With PW91, we obtain for the (11-20) facet of Cd2 Te3 Zn1 (P3m1) (9.0 Å slab) an EA of 3.6 eV.
Calculations on silicon substituting for phosphorus (Si(P)) in Al1 In1 P1 Sb1 (Pmm2) (1 of 8 replaced) with r2SCAN+D3(BJ) (remark: doubtful: it includes the strain energy of another functional's geometry) yield a substitution energy of 1.6 eV.
Calculations on CoCuAl2 (Pmn21) with SevenNet-l3i5 (machine-learned potential) yield a formation energy per atom of -0.4 eV atom⁻¹.
With DFT (LDA), we obtain for ordered Ga0.2Al0.8As (Imm2) a calculated maximum gap around the Fermi energy of 1.305 eV and a calculated highest occupied to lowest unoccupied eigenvalue gap of 1.305 eV.
Calculations on the (11-20) facet of ordered Hg0.25Zn0.75S (P3m1) (9.6 Å slab) with DFT (PBEsol) yield an ionization potential of 5.8 eV.
Calculations on Hg2 Mg2 S3 Se1 (Fmm2) with DFT (PBEsol) yield a vL (polycrystal) of 3.844 km/s, a polycrystalline transverse sound velocity of 1.750 km/s and a θD^el of 201.5 K.
In the lab, HfC (phase not stated) shows a mean surface energy of 1.825 J/m² (1773 K, multiphase equilibrium). Calculations on the (001) surface of rock-salt HfC (Fm-3m) (18.4 Å film) with DFT (PBE) (remark: doubtful: it includes the strain energy of another functional's geometry) yield a γ_surf of 1.7 J m⁻².
Calculations on the (010) facet of Al1 As2 B3 P2 (Cm) (5.1 Å slab) with HSE06+D3(BJ) (remark: doubtful: the step to a band edge, which was taken from another method's bands, may not hold here) yield a calculated energy band gap of 0.0 eV.
With SevenNet-0+D3(BJ) (machine-learned potential), we obtain for GaAlN2 (P3m1) an isotropic shear modulus μ (Hill approximation) of 100.1 GPa, an E_Hill of 256.4 GPa, a C11 of 345.4 GPa, a C12 of 150.8 GPa, a C13 of 106.4 GPa and a C33 of 338.2 GPa.
Calculations on the (010) surface of AuCuSn2 (Imm2) (10.7 Å film) with DFT (r2SCAN) (remark: doubtful: it includes the strain energy of another functional's geometry) yield a γ_surf of 1.1 J m⁻².
With PET-MAD-S 1.6 (machine-learned potential), we obtain for the (11-20) facet of C1 N1 Nb1 W1 (P3m1) (7.4 Å slab) a γ_surf of 3.3 J m⁻².
With DFT (PBEsol), we obtain for the (110) facet of L21 CrCo2Al (8.0 Å slab) (remark: doubtful) a γ_surf of 2.6 J m⁻².
With PET-OMat-S (machine-learned potential), we obtain for Mo1 N6 Ti5 (C2/m) a K0 of 269 GPa.
With DFT (PBEsol), we obtain for a neutral antimony-on-gallium antisite (Sb(Ga)) (site 1 of 2) in Al2 Ga2 In1 Sb5 (Cm) (supercell of 30 atoms) (remark: doubtful) a net magnetic moment of the simulation cell (spin only) of 0.215 Bohr magnetons and a largest local magnetic moment (spin contribution) of 0.018 Bohr magnetons.
With DFT (PBEsol), we obtain for the (110) facet of carbon (C) (Fd-3m) (5.0 Å film with H-terminated surfaces) an EA of 1.2 eV.
With DFT (PBEsol), we obtain for the (100) facet of B2 Co1 Ni1 (Pmn2_1) (7.4 Å slab) a DOS at EF of 0.693 states/eV per atom.